Computed values

| formula | case | theory | remark | Bader charge on the reacting N atom in the transition state [e] | Bader charge on the reacting C atom in the transition state [e] |
|---|---|---|---|---|---|
| bare In0.25Ga0.75N(10-10) surface | reaction Ga(CH3)3(g) → Ga(CH3)2* + CH3* (dissociative adsorption; Ga(CH3)2 goes to the N atom and CH3 to the Ga atom) at two bonded surface atoms (bare Ga and bare N), 1.39 nm² cell | r²SCAN+rVV10 | one random arrangement of the alloy; the saddle may be that of another motion | -1.62 | -0.43 |